Computed values

[DFT-PBEsol] ZrCd (space group P4/mmm): density ρ = 8.22 g/cc, total DOS at the Fermi energy = 1.11 per eV per atom
[r2SCAN+rVV10] RbBr2Cl (space group R3m): density ρ = 3.72 g/cc, energy relative to competing phases = 40 meV/atom, atomisation energy per atom = 2.43 eV atom⁻¹
[DFT-r2SCAN] ZnLiNaSe2 (space group I-4m2): density ρ = 3.94 g/cc, energy relative to competing phases = 59 meV/atom, atomisation energy per atom = 2.95 eV atom⁻¹
[DFT-PBEsol] CdRhSb (space group F-43m): density ρ = 9.13 g/cc, total DOS at the Fermi energy = 0.62 per eV per atom
[DFT-PBE] InTlPt3Se2 (space group R-3m): density ρ = 10.51 g/cc, energy relative to competing phases = 145 meV/atom, atomisation energy per atom = 4.03 eV atom⁻¹, total DOS at the Fermi energy = 0.47 per eV per atom
[DFT-r2SCAN] wurtzite LiF (space group P63mc): density ρ = 2.19 g/cc, atomisation energy per atom = 4.37 eV atom⁻¹ [experiment: LiF (Fm-3m): cohesive energy 854.33 kJ/mol (298.15 K, atomisation enthalpy at 298 K); LiF (cubic, Fm-3m): density 2.64 g/cm³ (298 K)]
[DFT-r2SCAN] SnIn3Cu2 (space group Fmm2): density ρ = 8.29 g/cc, energy relative to competing phases = 64 meV/atom, atomisation energy per atom = 3.02 eV atom⁻¹, total DOS at the Fermi energy = 0.29 per eV per atom
[r2SCAN+rVV10] RbSCN (space group Pbcm): density ρ = 2.64 g/cc, energy relative to competing phases = 12 meV/atom, atomisation energy per atom = 4.64 eV atom⁻¹
[DFT-r2SCAN] BeTiSi (space group I41md): density ρ = 3.65 g/cc, atomisation energy per atom = 4.88 eV atom⁻¹, total DOS at the Fermi energy = 0.121 per eV per atom
[DFT-r2SCAN] Pt2Ni3Si2S9 (space group C2/m): density ρ = 4.47 g/cc, energy relative to competing phases = 72 meV/atom, atomisation energy per atom = 4.37 eV atom⁻¹, total DOS at the Fermi energy = 0.31 per eV per atom
[DFT-r2SCAN] ScAlCO (space group R-3m): density ρ = 3.57 g/cc, energy relative to competing phases = 15 meV/atom
[DFT-r2SCAN] AsTe (space group C2/m): density ρ = 4.92 g/cc, atomisation energy per atom = 2.54 eV atom⁻¹
[r2SCAN+D4] HgCuSI (space group Pmc21): density ρ = 6.82 g/cc, energy relative to competing phases = 43 meV/atom [experiment: HgCuSI (orthorhombic, low-temperature): density 6.71 g/cm³]
[DFT-r2SCAN] ZrBa3O5 (space group Immm): density ρ = 5.94 g/cc, atomisation energy per atom = 6.07 eV atom⁻¹
[r2SCAN+rVV10] InNaI4 (space group I-4): density ρ = 3.97 g/cc, energy relative to competing phases = 45 meV/atom, atomisation energy per atom = 2.45 eV atom⁻¹
[optB86b-vdW] Ag2Sr3O4Cl2 (space group I4/mmm): density ρ = 5.32 g/cc, energy relative to competing phases = -4 meV/atom, total DOS at the Fermi energy = 0.13 per eV per atom
[DFT-PBEsol] Cu2Li3P2 (space group R-3m): density ρ = 3.81 g/cc, total DOS at the Fermi energy = 0.31 per eV per atom
[DFT-r2SCAN] PbBa2B6O12 (space group R-3c): density ρ = 4.36 g/cc, energy relative to competing phases = 6 meV/atom, atomisation energy per atom = 6.40 eV atom⁻¹
[DFT-r2SCAN] ZnMg (space group Pmma): density ρ = 4.30 g/cc, atomisation energy per atom = 1.67 eV atom⁻¹, total DOS at the Fermi energy = 0.267 per eV per atom
[r2SCAN+rVV10] Os2YSi2 (space group I4/mmm): density ρ = 10.54 g/cc, energy relative to competing phases = -91 meV/atom, atomisation energy per atom = 7.01 eV atom⁻¹, total DOS at the Fermi energy = 0.51 per eV per atom
[r2SCAN+rVV10] SnMgNa2Te4 (space group Pc): density ρ = 4.51 g/cc, energy relative to competing phases = 29 meV/atom, atomisation energy per atom = 2.94 eV atom⁻¹
[DFT-r2SCAN] RhMg2H2 (space group I4/mmm): density ρ = 4.61 g/cc, atomisation energy per atom = 2.84 eV atom⁻¹, total DOS at the Fermi energy = 0.291 per eV per atom
[DFT-r2SCAN] Al3Mg3C3N (space group P3m1): density ρ = 2.96 g/cc, atomisation energy per atom = 4.68 eV atom⁻¹
[DFT-r2SCAN] KI5O12 (space group C2): density ρ = 4.65 g/cc, energy relative to competing phases = 18 meV/atom, atomisation energy per atom = 2.72 eV atom⁻¹